Computed values

Crystal & Symmetry & Case & Method & Isotropic ¹⁷O hyperfine coupling a [MHz] & Axial ¹⁷O hyperfine coupling b (A∥ = a + 2b) [MHz] & Quadrupole coupling eQVzz/h of ¹⁷O [MHz] & Net spin on the atom (in its Voronoi cell) [electrons] \\
\hline
monoclinic hafnium(IV) oxide & No. 14 & aluminum–copper complex (Al_Hf–Cu_i), charge +3, spin 1/2, about C1 symmetry, nucleus: O with 1 Cu at 1.80 Å, 1 Al at 2.18 Å and 2 Hf at 2.23 to 2.36 Å, 2.61 Å from the atom with the most spin & PBEsol on HSE06 geometries & -2.75 & -6.82 & -6.48 & 0.042 \\